Computed values

We ran PBEsol on rescaled r2SCAN geometries on a free-standing 1.84 nm thick (110) film of CuAl2 (space group I4/mcm) (17 atomic layers, both faces Al-terminated and cut 1.35 Å above the next Al layer, with 4.9 F atoms/nm² adsorbed in an ordered layer on the top face, 300 K, current along [1-1-1]) (remark: not checked against measurements) and found that its ballistic conductance per width is 14.8 G₀/nm, its ballistic conductance per cross-sectional area is 0.624 ×10¹⁵ S/m², its ratio to the bulk's ballistic conductance per area is 0.635, its ratio to the bulk's conductivity (at the same constant relaxation time) is 0.452 and its ratio to the clean film's ballistic conductance (along the same crystal direction) is 0.774.
When an unsupported 1.38-nm-thick nanosheet with (111) faces, made of Al (space group Fm-3m, No. 225) (6-atomic-layer film with current flowing along [10-1] at 300 K) is calculated with RPBE on rescaled r2SCAN geometries (remark: not checked against measurements), the ballistic conductance per width is 24.5 G₀/nm, the ballistic conductance per cross-sectional area is 1.35 ×10¹⁵ S/m², the ratio to the bulk's ballistic conductance per area is 0.934 and the ratio to the bulk's conductivity (at the same constant relaxation time) is 0.778.
We ran r2SCAN meta-GGA on an unsupported 1.71-nm-thick nanosheet with (110) faces, made of NiSi2 (space group Fm-3m, No. 225) (9-atomic-layer film with current flowing along [001] at 300 K) (remark: not checked against measurements) and found that its ballistic conductance per width (Fermi level shifted by -0.2 eV) is 9.36 G₀/nm, its ballistic conductance per width (Fermi level shifted by -0.1 eV) is 10.3 G₀/nm, its ballistic conductance per width (Fermi level shifted by +0.1 eV) is 12.3 G₀/nm and its ballistic conductance per width (Fermi level shifted by +0.2 eV) is 12.8 G₀/nm.
When an unsupported 4.1-nm-thick nanosheet with (0001) faces, made of Os (space group P6_3/mmc, No. 194) (19-atomic-layer film with current flowing along [11-20] at 300 K) is calculated with r2SCAN meta-GGA (remark: not checked against measurements; a lower magnetic state may have been missed), the ballistic conductance per width is 64.2 G₀/nm, the ballistic conductance per cross-sectional area is 1.21 ×10¹⁵ S/m², the ratio to the bulk's ballistic conductance per area is 1.03 and the ratio to the bulk's conductivity (at the same constant relaxation time) is 0.978.
We ran r2SCAN meta-GGA on an unsupported 0.69-nm-thick nanosheet with (100) faces, made of NbAs (space group I4_1md, No. 109) (4-atomic-layer film with current flowing along [001] at 300 K) (remark: not checked against measurements; a slightly lower magnetic state may exist) and found that its ballistic conductance per width (Fermi level shifted by -0.2 eV) is 1.04 G₀/nm, its ballistic conductance per width (Fermi level shifted by -0.1 eV) is 1.28 G₀/nm, its ballistic conductance per width (Fermi level shifted by +0.1 eV) is 2.01 G₀/nm and its ballistic conductance per width (Fermi level shifted by +0.2 eV) is 2.18 G₀/nm.
When an unsupported 0.64-nm-thick nanosheet with (001) faces, made of TiSi2 (space group Fddd, No. 70) (short axis a, long axis c, 3 layers of atoms, ordered H adsorption on the top surface only, areal density 5.1 at./nm², temperature 300 K, transport direction [100]) is calculated with r2SCAN meta-GGA (remark: not checked against measurements), the ballistic conductance per width (Fermi level shifted by -0.2 eV) is 3.55 G₀/nm, the ballistic conductance per width (Fermi level shifted by -0.1 eV) is 3.26 G₀/nm, the ballistic conductance per width (Fermi level shifted by +0.1 eV) is 3.71 G₀/nm and the ballistic conductance per width (Fermi level shifted by +0.2 eV) is 5.09 G₀/nm.
When an unsupported 0.91-nm-thick nanosheet with (110) faces, made of MoSi2 (space group I4/mmm, No. 139) (4-atomic-layer film with current flowing along [1-10] at 300 K) is calculated with RPBE on rescaled r2SCAN geometries (remark: not checked against measurements), the ballistic conductance per width (Fermi level shifted by -0.2 eV) is 5.73 G₀/nm, the ballistic conductance per width (Fermi level shifted by -0.1 eV) is 5.69 G₀/nm, the ballistic conductance per width (Fermi level shifted by +0.1 eV) is 5.46 G₀/nm and the ballistic conductance per width (Fermi level shifted by +0.2 eV) is 6.32 G₀/nm.
We ran PBEsol + non-self-consistent spin-orbit coupling on rescaled r2SCAN geometries on an unsupported 1.17-nm-thick nanosheet with (11-20) faces, made of WC (space group P-6m2, No. 187) (8-atomic-layer film with current flowing along [1-100] at 300 K) (remark: not checked against measurements; functionals differ widely on its moments) and found that its ballistic conductance per width (Fermi level shifted by -0.2 eV) is 4.07 G₀/nm, its ballistic conductance per width (Fermi level shifted by -0.1 eV) is 3.99 G₀/nm, its ballistic conductance per width (Fermi level shifted by +0.1 eV) is 5.31 G₀/nm and its ballistic conductance per width (Fermi level shifted by +0.2 eV) is 5.99 G₀/nm.
When an unsupported 3.05-nm-thick nanosheet with (110) faces, made of Pt (space group Fm-3m, No. 225) (22-atomic-layer film with current flowing along [001] at 300 K) is calculated with r2SCAN on rescaled PBEsol geometries (remark: not checked against measurements), the ballistic conductance per width is 63.9 G₀/nm, the ballistic conductance per cross-sectional area is 1.61 ×10¹⁵ S/m², the ratio to the bulk's ballistic conductance per area is 0.781 and the ratio to the bulk's conductivity (at the same constant relaxation time) is 0.589.
We ran PBEsol on rescaled r2SCAN geometries on a free-standing 0.56 nm thick (100) film of PtSi (space group Pnma) (8 atomic layers, both faces Si-terminated and cut 0.96 Å above the next Pt layer, 300 K, current along [001]) (remark: not checked against measurements) and found that its ballistic conductance per width (Fermi level shifted by -0.2 eV) is 6.32 G₀/nm, its ballistic conductance per width (Fermi level shifted by -0.1 eV) is 6.52 G₀/nm, its ballistic conductance per width (Fermi level shifted by +0.1 eV) is 3.46 G₀/nm and its ballistic conductance per width (Fermi level shifted by +0.2 eV) is 2.67 G₀/nm.
We ran RPBE on rescaled r2SCAN geometries on an unsupported 1.11-nm-thick nanosheet with (111) faces, made of Ir (space group Fm-3m, No. 225) (5 atomic planes, ordered array of 7.8 N adatoms per nm² on the upper surface, at 300 K, current flow in the [10-1] direction) (remark: not checked against measurements) and found that its ballistic conductance per width is 20.7 G₀/nm, its ballistic conductance per cross-sectional area is 1.43 ×10¹⁵ S/m², its ratio to the bulk's ballistic conductance per area is 0.716, its ratio to the bulk's conductivity (at the same constant relaxation time) is 0.467 and its ratio to the clean film's ballistic conductance (along the same crystal direction) is 0.796.
We ran PBEsol on rescaled r2SCAN geometries on a free-standing 0.62 nm thick (111) film of Cu (space group Fm-3m) (3 atomic layers, with 9 Cl atoms/nm² adsorbed in an ordered layer on the top face, 300 K, current along [10-1]) (remark: not checked against measurements; the adsorbed atoms are so close that they probably repel and overlap) and found that its ballistic conductance per width is 7.05 G₀/nm, its ballistic conductance per cross-sectional area is 0.885 ×10¹⁵ S/m², its ratio to the bulk's ballistic conductance per area is 0.748, its ratio to the bulk's conductivity (at the same constant relaxation time) is 0.529 and its ratio to the clean film's ballistic conductance (along the same crystal direction) is 0.671.
We ran RPBE on rescaled r2SCAN geometries on an unsupported 0.93-nm-thick nanosheet with (100) faces, made of Mo3Al (space group Pm-3n, No. 223) (7 atomic planes, Al/Mo termination top and bottom, 300 K, I ∥ less conductive in-plane <100> axis) (remark: not checked against measurements) and found that its ballistic conductance per width (Fermi level shifted by -0.2 eV) is 7.48 G₀/nm, its ballistic conductance per width (Fermi level shifted by -0.1 eV) is 7.81 G₀/nm, its ballistic conductance per width (Fermi level shifted by +0.1 eV) is 6.69 G₀/nm and its ballistic conductance per width (Fermi level shifted by +0.2 eV) is 7.43 G₀/nm.
We ran PBEsol on rescaled r2SCAN geometries on an unsupported 0.48-nm-thick nanosheet with (0001) faces, made of MoP (space group P-6m2, No. 187) (3 atomic layers thick, P-terminated top and bottom, current in the [11-20] direction at 300 K) (remark: not checked against measurements; a lower magnetic state may have been missed) and found that its ballistic conductance per width is 7.94 G₀/nm, its ballistic conductance per cross-sectional area is 1.30 ×10¹⁵ S/m², its ratio to the bulk's ballistic conductance per area is 2.07 and its ratio to the bulk's conductivity (at the same constant relaxation time) is 1.20.
When an unsupported 1.04-nm-thick nanosheet with (100) faces, made of RuAl (space group Pm-3m, No. 221) (7 atomic layers thick, Al-terminated top and bottom, current in the [011] direction at 300 K) is calculated with r2SCAN meta-GGA (remark: not checked against measurements), the ballistic conductance per width is 10.0 G₀/nm, the ballistic conductance per cross-sectional area is 0.744 ×10¹⁵ S/m², the ratio to the bulk's ballistic conductance per area is 0.546 and the ratio to the bulk's conductivity (at the same constant relaxation time) is 0.603.
We ran RPBE on rescaled r2SCAN geometries on an unsupported 0.47-nm-thick nanosheet with (110) faces, made of Nb (space group Im-3m, No. 229) (2-atomic-layer film with current flowing along [1-1-1] at 300 K) (remark: not checked against measurements) and found that its ballistic conductance per width (Fermi level shifted by -0.2 eV) is 9.43 G₀/nm, its ballistic conductance per width (Fermi level shifted by -0.1 eV) is 9.91 G₀/nm, its ballistic conductance per width (Fermi level shifted by +0.1 eV) is 9.63 G₀/nm and its ballistic conductance per width (Fermi level shifted by +0.2 eV) is 9.57 G₀/nm.
When a free-standing 0.42 nm thick (110) film of TiAl (space group P4/mmm) (indices of the four-atom cell, 3 atomic layers, both faces Al-terminated, 300 K, current along [001]) is calculated with RPBE on rescaled r2SCAN geometries (remark: not checked against measurements), the ballistic conductance per width is 3.29 G₀/nm, the ballistic conductance per cross-sectional area is 0.598 ×10¹⁵ S/m², the ratio to the bulk's ballistic conductance per area is 0.835 and the ratio to the bulk's conductivity (at the same constant relaxation time) is 0.756.
When an unsupported 0.73-nm-thick nanosheet with (111) faces, made of Mo (space group Im-3m, No. 229) (8 atomic planes, ordered array of 5.8 N adatoms per nm² on the upper surface, at 300 K, current flow in the [10-1] direction) is calculated with RPBE on rescaled r2SCAN geometries (remark: not checked against measurements), the ballistic conductance per width (Fermi level shifted by -0.2 eV) is 5.29 G₀/nm, the ballistic conductance per width (Fermi level shifted by -0.1 eV) is 5.20 G₀/nm, the ballistic conductance per width (Fermi level shifted by +0.1 eV) is 3.68 G₀/nm and the ballistic conductance per width (Fermi level shifted by +0.2 eV) is 5.53 G₀/nm.
When an unsupported 1.17-nm-thick nanosheet with (010) faces, made of NiSi (space group Pnma, No. 62) (7 atomic planes, ordered array of 3.5 N adatoms per nm² on the upper surface, at 300 K, current flow in the [100] direction) is calculated with r2SCAN meta-GGA (remark: not checked against measurements), the ballistic conductance per width is 6.76 G₀/nm, the ballistic conductance per cross-sectional area is 0.448 ×10¹⁵ S/m², the ratio to the bulk's ballistic conductance per area is 0.693, the ratio to the bulk's conductivity (at the same constant relaxation time) is 0.443 and the ratio to the clean film's ballistic conductance (along the same crystal direction) is 0.751.
We ran r2SCAN meta-GGA on an unsupported 0.7-nm-thick nanosheet with (10-10) faces, made of Ru (space group P6_3/mmc, No. 194) (6-layer slab, Ru-terminated on both sides with an as-cut outer interlayer spacing of 0.78 Å, ordered Cl adlayer on the top surface at 8.7 atoms/nm², transport along [0001] at 300 K) (remark: not checked against measurements; magnetic here, unlike the bulk, perhaps spuriously; functionals differ widely on its moments; the adsorbed atoms are so close that they probably repel and overlap) and found that its ballistic conductance per width (Fermi level shifted by -0.2 eV) is 9.46 G₀/nm, its ballistic conductance per width (Fermi level shifted by -0.1 eV) is 9.35 G₀/nm, its ballistic conductance per width (Fermi level shifted by +0.1 eV) is 7.82 G₀/nm and its ballistic conductance per width (Fermi level shifted by +0.2 eV) is 8.36 G₀/nm.
When an unsupported 0.99-nm-thick nanosheet with (001) faces, made of Ru2Si (space group Pnma, No. 62) (16-atomic-layer slab, both surfaces Si-terminated, unrelaxed spacing of 0.24 Å to the subsurface Ru layer, T = 300 K, transport along [100]) is calculated with RPBE on rescaled r2SCAN geometries (remark: not checked against measurements), the ballistic conductance per width is 5.31 G₀/nm, the ballistic conductance per cross-sectional area is 0.413 ×10¹⁵ S/m², the ratio to the bulk's ballistic conductance per area is 0.825 and the ratio to the bulk's conductivity (at the same constant relaxation time) is 0.673.
We ran PBEsol on rescaled r2SCAN geometries on an unsupported 0.72-nm-thick nanosheet with (110) faces, made of Al3Sc (space group Pm-3m, No. 221) (conduction along [1-10] at 300 K, ordered array of 4.2 hydrogen adatoms per nm² on the upper face of 5 atomic layers ending in aluminum on both sides) (remark: not checked against measurements) and found that its ballistic conductance per width is 5.37 G₀/nm, its ballistic conductance per cross-sectional area is 0.578 ×10¹⁵ S/m², its ratio to the bulk's ballistic conductance per area is 1.00, its ratio to the bulk's conductivity (at the same constant relaxation time) is 0.672 and its ratio to the clean film's ballistic conductance (along the same crystal direction) is 0.877.
We ran DFT (PBEsol) on a free-standing 0.4 nm thick (111) film of Co (space group Fm-3m) (2 atomic layers, 300 K, current along [1-21]) (remark: not checked against measurements) and found that its ballistic conductance per width (Fermi level shifted by -0.2 eV) is 7.25 G₀/nm, its ballistic conductance per width (Fermi level shifted by -0.1 eV) is 6.92 G₀/nm, its ballistic conductance per width (Fermi level shifted by +0.1 eV) is 6.30 G₀/nm and its ballistic conductance per width (Fermi level shifted by +0.2 eV) is 6.05 G₀/nm.
When an unsupported 1.06-nm-thick nanosheet with (110) faces, made of IrAl (space group Pm-3m, No. 221) (5-atomic-layer film with current flowing along [001] at 300 K) is calculated with PBEsol on rescaled r2SCAN geometries (remark: not checked against measurements), the ballistic conductance per width (Fermi level shifted by -0.2 eV) is 11.7 G₀/nm, the ballistic conductance per width (Fermi level shifted by -0.1 eV) is 11.3 G₀/nm, the ballistic conductance per width (Fermi level shifted by +0.1 eV) is 10.0 G₀/nm and the ballistic conductance per width (Fermi level shifted by +0.2 eV) is 9.24 G₀/nm.